Calculated properties

Q: What does DD-PBE0 on HSE06 geometries give for Ca on Y's site next to F on O's site in cubic Y2O3 (space group Ia-3) (charge -1, spin 1/2, on the Y site with 6 O at a mean 2.28 Å, about C1 symmetry, nucleus: Y with 6 O at 2.27 to 2.34 Å, 3.83 Å from the atom with the most spin) (remark: hardly checked against measurements for such a metal; the orbital term is left out, and may be large; the isotropic part lacks core polarization)?
A: The ⁸⁹Y Fermi contact coupling a_iso is -25.4 MHz and the ⁸⁹Y dipolar hyperfine coupling constant T (A∥ = A_iso + 2T) is -1.41 MHz.